First-principles data

With HSE06 hybrid DFT, we obtain for Li_{Co} in γ′-Co₃Ta (1 out of 24) a density of states within about 0.4 eV of the Fermi level of 0.317 states/eV per atom.
Calculations on Ca_{Ba} (12-fold site) in tI32-BaGe₃ (1 out of 8) with HSE06 hybrid DFT yield a density of states within about 0.4 eV of the Fermi level of 0.325 states/eV per atom.
Calculations on In_{Pd}⁰ (site 4 of 5) in InPd₁₄Sb [P4/mmm] (simulation box of 32 atoms) with GGA-PBEsol yield a density of states within about 0.4 eV of the Fermi level of 0.956 states/eV per atom.
Calculations on V_{Ge}⁰ in Au₆Ba₂Ge₃ [P31m] (simulation box of 33 atoms) with TM yield a density of states within about 0.4 eV of the Fermi level of 0.393 states/eV per atom.